Simulation summary

[hybrid DFT (HSE06)] Ba4 Po1 Te3 [Pm-3m, no. 221]: longitudinal sound velocity v_l (polycrystalline) = 3.129 km s⁻¹, transverse sound velocity v_t of the polycrystalline aggregate = 1.793 km s⁻¹, Debye characteristic temperature from elastic data = 167.5 K
[PET-OMat-S (machine-learned potential)] intermetallic Ag9Pt [P4/mmm, no. 123]: atomic volume = 17.5 Å^3/atom
[CHGNet 0.3.0 (machine-learned potential)] As1 In4 N1 P2 [R3m, no. 160], at a pressure of 6 GPa (remark: doubtful: it relaxed to a cell whose proportions differ from the given one's by over 8%; without LO-TO splitting): highest Γ-point phonon frequency = 359 cm⁻¹
[DFT (PBEsol)] cadmium mercury zinc selenide CdHgZn2Se4 [R3m, no. 160]: lowest zone-center optical phonon frequency (negative if imaginary) = 23.17 cm⁻¹